{"formula": "Ga8NP7", "sg": "No. 146", "case": "P_{Ga}^{×} (site 1 of 4), calculated in a cell of 32 atoms", "xc": "r²SCAN", "largest shift of a host atom [Å]": 0.316}
{"formula": "Sr3Pt4Al4", "sg": "I-42m", "case": "neutral Pt interstitial, 33-atom cell", "xc": "r²SCAN", "largest shift of a host atom [Å]": 0.778}
{"formula": "Hf4Bi2AsP", "sg": "No. 164", "case": "Hf_{i}^{×}, calculated in a cell of 32 atoms", "xc": "r²SCAN", "largest shift of a host atom [Å]": 0.334}
{"formula": "manganese tungstate", "sg": "No. 63", "case": "Mn_{i}^{×}, calculated in a cell of 36 atoms", "xc": "HSE06", "remark": "not the ground state", "largest shift of a host atom [Å]": 0.211}